With hybrid DFT (HSE06), we obtain for interstitial Ni in anatase TiO2 (I41/amd) (in the lowest form on its migration path) (remark: a rival form or path lies close; not checked against measurements) a relaxation volume (charge +2, Fermi level at the valence band top) of 7.0 Å³ and a relaxation volume (charge +2, Fermi level at the conduction band bottom) of 6.5 Å³.
With harmonic transition-state theory on rev-vdW-DF2, we obtain for the reaction Cu(hfac)(cod)* → Cu(cyclo[CH2CH2CHCHCH2CHCHCH])(hfac)* + H* on Al-terminated θ-CuAl2(001) precovered with 13.7 H per nm² (1.83 nm² cell, cod: 1,5-cyclooctadiene, hfac: hexafluoroacetylacetonate) (remark: this method missed its lab check on clean surfaces' barriers; the surface itself rearranges; the layer rearranges into a higher form than its reference, and a lower one may exist; may include a further rebuilding of the surface; any barrier to entering the layer is left out; may be too fast, as any rise to the separated fragments isn't counted) a log10 of the reaction probability per collision from the gas (300 °C, if the layer doesn't block it) of 0.0.
With LAK on r2SCAN geometries, we obtain for an O atom (bonded to 2 In and 2 Zn at 1.92 to 2.16 Å) in a-InGaZnO (In:Ga:Zn = 5:1:6) (pristine structure from quench run 7) (remark: such values missed their lab check; a learned potential made the glass) a quadrupole coupling C_Q of ¹⁷O of 2.30 MHz.
With r2SCAN+rVV10, we obtain for the reaction Y-O + NH3 → Y-NH2 + H-O of one molecule with one Y-O bond in vitreous Y₂Si₂O₇ (one representative 2.3 Å Y–O bond, attacked Y bonded to 7 O, leaving O bonded to 1 Si and 3 Y at 98°, 105° and 129° to the bond, product state) (remark: a learned potential made the glass; other bonds change too; the attacked bond doesn't fully break) a distance from the attacked Y to the leaving O of 2.33 Å, a distance from the attacked Y to the molecule's N of 2.43 Å, a distance from the molecule's N to the transferred H of 3.07 Å and a distance from the leaving O to the transferred H of 1.05 Å.
With r2SCAN with semicore states, we obtain for an O atom (bonded to 3 In and 1 Ga at 1.88 to 2.63 Å) in a-InGaZnO (In:Ga:Zn = 4:1:1) (pristine structure from quench run 5) (remark: such values missed their lab check; a learned potential made the glass) a quadrupole coupling C_Q of ¹⁷O of 4.39 MHz.
Calculations on Pd incorporated on the Si sublattice in zinc-blende SiGe (an ordered alloy, charge -1, spin 1/2, about C1 symmetry, nucleus: Si with 4 Ge at 2.40 to 2.41 Å, 3.99 Å from the atom with the most spin, mean of 2 alike) with hybrid DFT (HSE06) (remark: not the lowest state that a search found; the ground state is unsure; sensitive to the k-mesh) yield a net spin on the atom (in its Voronoi cell) of 0.031 electrons, a net s spin on the atom (in its PAW sphere) of 0.003 electrons, a net p spin on the atom (in its PAW sphere) of 0.008 electrons and a net d spin on the atom (in its PAW sphere) of 0.002 electrons.
With DFT (r2SCAN), we obtain for cleavage through a sheet of Pd on Cu sites in the (100) plane of Cu (Fm-3m) (3.92 Pd per nm² or 1 per 4 primitive cells of the plane, neutral cell, cut between atomic planes 1.79 Å apart, with Pd in the crystal before cleaving) a Bader charge of Pd of -0.41 e, a shortest Pd-Cu distance of 2.527 Å and an expansion normal to the sheet of 0.15 Å.
Calculations on Pd incorporated on the Si sublattice in zircon-type ZrSiO₄ with DD-RSH-CAM yield a lowest stable charge of -4 e.
Calculations on the reaction Si-O + NH3 → Si-NH2 + H-O of one molecule with one Si-O bond in vitreous TiSi₂O₆ (3-bond average, typical sites) with r2SCAN+rVV10 (remark: barely checked against measurements; a learned potential made the glass; probably about 0.2 eV too low, to judge by coupled cluster on molecules; the search is unsure in glasses with a metal; at some sites the attacked bond doesn't fully break; at some sites it includes a lasting rearrangement of the glass) yield a transition-state energy (relative to the free gas and the empty glass) of 1.72 eV.
Calculations on near-interface In_Hf in an a-HfO₂/a-InGaZn₄O₇ stack (in a-HfO₂ at 2.0 Å from interface 2, site with 8 bonds to O, E_F set at the a-InGaZn₄O₇ valence-band edge, against tetragonal In and hcp Hf phases) with DFT (r2SCAN) (remark: one site in one model; not checked against measurements) yield a formation energy (charge +1) of 7.51 eV.
Calculations on Os incorporated on the Zn sublattice in ZnO (zinc oxide) (charge +3, spin 1/2, about Cs symmetry, nucleus: Zn with 3 O at 1.89 to 1.97 Å, 3.11 Å from the atom with the most spin) with DD-PBE0 on HSE06 geometries yield a quadrupole coupling eQVzz/h of ⁶⁷Zn of 52.7 MHz and a net spin on the atom (in its Voronoi cell) of 0.009 electrons.
With a mean-field microkinetic model on rev-vdW-DF2 (worse than guessing on published processes), we obtain for thermal atomic layer deposition of ruthenium on Ru(101̄5) from (ethylbenzene)(1,3-cyclohexadiene)ruthenium and then O₃ (doses: 10 Pa for 2 s then 100 Pa for 10 s, with 5 s purges, PhEt: ethylbenzene, chd: 1,3-cyclohexadiene) (remark: this model missed its lab check; every site acts as a step edge in the model; the precursor already loosens a ligand as it lands; the model has no sink for the precursor's carbon, so any that stays limits growth; saturation is unsure, as dense layers rebuild the surface; unlimited, CVD-like growth from an endless supply of gas, with solid C favoured) a net Ru growth per cycle (400 °C) of 270 atoms/nm².
Calculations on CoCp2 adsorbed on Ge(100)-(2×1), with one Cl on each dimer atom (coverage 0.78 per nm², intact) with RPBE-D3//r2SCAN+rVV10 (remark: not checked against measurements; the gap nearly closes, so it's sensitive to the cell and method) yield an adsorption energy (negative if bound) of -1.14 eV.
With r2SCAN-D4/SMD//B3LYP-D4, we obtain for the aqueous reaction H3PO4 + Si(OH)3(OSc(OH)2(H2O)) → Sc(OH)2(OP(O)(OH)2)(H2O) + Si(OH)4 (undissociated molecules at 1 mol/L in pure water, no explicit solvent) (remark: checked against only a few measurements) a Gibbs energy of reaction at 25 °C of -41.5 kJ/mol.
With HSE06 on r2SCAN+rVV10 geometries, we obtain for polar orthorhombic HfO₂ (space group 29) with cation-site Sr at 6.25% and compensating O vacancies on 3.12% of the O sublattice ((111) film, -2% biaxial strain, Hf₃₀Sr₂O₆₂ SQS cell, homogeneous polarization switching with polar and spacer layers interchanged) a computed band gap (at the transition state) of 5.38 eV.
With DFT-PBEsol, we obtain for the band of the bend of OH bonded to Hf and Si (one mode per cell) at the reacting site after the step Ge-O-H* + HfCl4 → Ge-O-HfCl3* + HCl (earlier: GeCl4 binds at O-H and loses Cl as HCl, then H2O replaces the grafted group's Cl with OH, releasing HCl (three times)) on (101) surface of α-cristobalite SiO₂ with 4.9 Q³ silanols/nm² (supercell cross-section 1.6 nm²) (remark: not checked against measurements; the product may have lower forms; rough, from few k-points) an infrared intensity (per cell, summed over both in-plane directions) of 97 km/mol.
With ωB97M-V//ωB97X-D3(BJ), we obtain for the gas-phase dissociation MnCp(CO)2(N2)⁺ → Mn(CO)2(N2)⁺ + Cp (remark: not checked against measurements; the double hybrid and the other functionals disagree) a dissociation energy at 0 K of 3.34 eV.
Calculations on Be incorporated on the Ga sublattice complexed with Zr incorporated on the Ga sublattice in beta-gallium oxide (q = 0, 4-fold and 6-fold coordinated Ga sites, host Ga–O bond lengths 1.84–1.87 Å and 1.94–2.08 Å, respectively) with DFT (r2SCAN) yield a Bader charge of O (one atom 2.9 Å from the defect's centre) of -1.41 e, a Bader charge of O (one atom 3.1 Å from the defect's centre) of -1.33 e, a Bader charge of O (one atom 3.2 Å from the defect's centre) of -1.34 e, a Bader charge of O (one atom 3.8 Å from the defect's centre) of -1.33 e, a Bader charge of Ga (mean over 2 atoms 3.9 Å from the defect's centre) of 1.91 e and a Bader charge of Ga (one atom 4.1 Å from the defect's centre) of 1.99 e.
With DFT-PBEsol, we obtain for Rh at the Σ17 (530)[001] STGB in bcc Mo (0.87 nm² per solute atom) (remark: the same calculation in r2SCAN missed its lab check) a segregation energy from a substitutional site in bulk Mo (negative if bound) (most stable site) of -1.25 eV.
Calculations on the H₂O adsorbate on Rh(100) with RPBE//rev-vdW-DF2 (remark: the same calculation in rev-vdW-DF2 missed its lab check on binding energies) yield a harmonic free energy of adsorption at 10 Pa (200 °C) of 0.91 eV, a harmonic free energy of adsorption at 10 Pa (300 °C) of 1.11 eV and a harmonic free energy of adsorption at 10 Pa (400 °C) of 1.31 eV.
Calculations on a surface N atom (bonded to H and 3 Ti, and to Hf of the adsorbate; donating an H bond to I; 0.1 Å above the adsorbate-free surface's top heavy atom; one of 3 alike) beside intact adsorbed HfI4 on TiN(111), with a full layer of NH in the places of the next N (coverage 1.08 per nm²) with r2SCAN on r2SCAN+rVV10 geometries (remark: an idealized termination) yield a Bader charge of N (ground state) of -1.60 e and a Bader charge of N (with the core hole, counting its charge) of -1.42 e.
Calculations on an extra H atom in amorphous Ti47N33O20 (mean over cells, without zero-point energy) with PBEsol on rescaled r2SCAN geometries (remark: not checked against measurements; for H in metallic glasses such barriers are mostly above the measured ones; a learned potential made the glass) yield an activation energy of permeation (per atom, from H2 gas) of 1.01 eV and an activation energy of diffusion of 1.63 eV.
With PBEsol on HSE06 geometries, we obtain for Be incorporated on the In sublattice in bixbyite indium oxide (charge +1, spin 1, on the In site with 6 O at a mean 2.19 Å, about C1 symmetry, nucleus: In with 6 O at 2.14 to 2.32 Å, 2.24 Å from the atom with the most spin) (remark: a lower, rearranged state exists; the isotropic part lacks core polarization) an isotropic ¹¹⁵In hyperfine coupling a of -41.5 MHz and an axial ¹¹⁵In hyperfine coupling b (A∥ = a + 2b) of -0.81 MHz.
Calculations on a surface Al atom (bonded to 3 N and F; 1.8 Å below the adsorbate-free surface's top heavy atom) beside intact adsorbed CO on AlN(0001) with 3/4 ML of F (1 ML = one per top-layer Al atom) (coverage 1.00 × 10¹⁴ cm⁻²) with HSE06 ΔSCF on r2SCAN+rVV10 geometries (remark: its lab check passed, but had no case like this; the slab has an unscreened polarization field; the slab's own field lowers the top's lines by roughly 0.55 eV against the substrate's; its calibration, in a metal, may not carry over; a bond of the surface opens) yield a core-level Al 2p3/2 binding energy (from the vacuum level of the adsorbate-free surface, calibrated to one measured line) of 81.13 eV.
Calculations on thermal atomic layer deposition of MoSi₂ on the Si-terminated (101̄1) surface of hexagonal MoSi₂ using MoCl₄ followed by SiH₃Cl (doses: 10 Pa for 2 s then 100 Pa for 10 s, with 5 s purges) with a mean-field microkinetic model on RPBE//rev-vdW-DF2 (worse than guessing on published processes) (remark: this model missed its lab check; some by-products' volatility is assumed; saturation is unsure, as dense layers rebuild the surface; self-limited growth, off the film's composition) yield a net Mo growth per cycle (300 °C) of 0.33 atoms/nm², a net Si growth per cycle (300 °C) of 0.11 atoms/nm², a net Mo growth per cycle (400 °C) of 2.1 atoms/nm² and a net Si growth per cycle (400 °C) of 0.73 atoms/nm².
With rev-vdW-DF2//r2SCAN+rVV10, we obtain for the ligand transfer F* + SiBr4 → Br* + SiFBr3, which hands Br to a top Al atom (originally bonded to 5 F) on α-AlF3(01-12) at its fivefold site (1.92 nm² cell) (remark: not checked against measurements; the ligand ends on another atom) a reaction energy (from the most strongly bound state found to the separated products) of 0.85 eV.
With LAK on r2SCAN geometries, we obtain for an O atom (bonded to 1 In and 2 Ga at 1.84 to 2.15 Å) (the higher in coupling of 2 such) in indium gallium oxide (amorphous, 1 In per 2 Ga) (pristine structure from quench run 7) (remark: such values missed their lab check; a learned potential made the glass) a quadrupole coupling C_Q of ¹⁷O of 5.62 MHz.
Calculations on Mg incorporated on the Ga sublattice complexed with a N-site vacancy in GaN (gallium nitride) (spin-polarized, total moment 1 μB at charge state +1 and 0 μB at charge state 0) with hybrid DFT (HSE06) (remark: one charge is never the lowest (negative U)) yield a transition level above valence band (+1/0) of 0.79 eV and a transition level below conduction band (+1/0) of 2.43 eV.
Calculations on Ni(CH₂CHCH₂)₂ at Ni-terminated Ni₂Si(100) (δ phase, b < a < c axis convention) precovered by 13.4 Si per nm² (cell cross-section 1.05 nm^2) with rev-vdW-DF2 (remark: this method missed its lab check on clean surfaces; the surface itself rearranges) yield an adsorption energy (negative if bound) of -2.93 eV.
With LAK on r2SCAN geometries, we obtain for an O atom (bonded to 1 In, 1 Ga and 1 Zn; 3.34 Å from the defect) at an O vacancy (charge 0; the missing O was bonded to 2 In and 2 Zn; nearest metals In at 1.6 Å, Zn at 1.8 Å, In at 2.3 Å, Zn at 2.5 Å and Zn at 3.4 Å) in a-InGaZnO (In:Ga:Zn = 2:1:3) (remark: such values missed their lab check; a learned potential made the glass) a quadrupole coupling C_Q of ¹⁷O of 2.85 MHz.
Calculations on C diffusion along the Rh(111)/Ti(0001) coincidence interface (16:13 lattice match, 13.9° rotation, strains of 1.6% and 1.6% in Ti) with DFT-PBEsol (remark: the same calculation in r2SCAN missed its lab check; an idealized interface; metastable, as the host can rebuild around the defect; the defect probably lies lower away from the interface) yield a segregation energy from its most stable site in bulk Rh (negative if bound) of -0.62 eV.
Calculations on Ti–N bond breaking by HF₂⁻(aq) in the Ti(OH)₃-NHTi(OH)₃ cluster model of an oxidized Ti nitride surface (3 additional explicit waters, etchant concentration 1 mol/L, via initial coordination of the entering group to the metal) with ωB97M-V/SMD//B3LYP-D4 (remark: this method missed its lab check; includes the metal's uptake of water; the metal may hold too few waters; forms with a further bridge, which can be much lower, were left out) yield an electronic energy of the product complex relative to the separated reactants of -235.3 kJ/mol.